Crystal & Symmetry & System & Theory & Minimum distance between the two platinum atoms [Å] \\
\hline
Mg3Ni18Pt2B6 & No. 71 & close pair & DFT (PBEsol) & 2.570 \\